{"compound": "BaCaO8Pt3", "space_group": "R3m, rhombohedral", "method": "DFT (LDA)", "vL (polycrystal) [km/s]": 4.682, "S-wave velocity of the polycrystalline material [km/s]": 2.148, "Debye characteristic temperature from elastic data [K]": 299.4}
{"compound": "Ge3C", "space_group": "P-4m2", "method": "MACE-MPA-0 (machine-learned potential)", "bulk modulus B0 [GPa]": 132}